| Compound | Space group | Functional | Remark | Formation energy [eV/atom] |
|---|---|---|---|---|
| VHf2S2Se4 | C2 | LDA | doubtful: it includes the strain energy of another functional's geometry | -1.16 |